Simulation summary

formula & system & method & remark & result \\
\hline
a-InGaZnO4 (cooling rate 3 K/ps) & O atom (bonded to 1 In, 1 Ga and 2 Zn at 1.86 to 2.22 Å), non-defective cell, melt-quench realization 5 & r²SCAN with semicore states & such values missed their lab check; a learned potential made the glass & quadrupole coupling C_Q of ¹⁷O 1.93 MHz \\
the gas-phase reaction ZnMePh → ZnMe + Ph & - & r²SCAN-D4//PBE0-D3(BJ) & not checked against measurements & bond dissociation enthalpy at 298 K 320.6 kJ/mol \\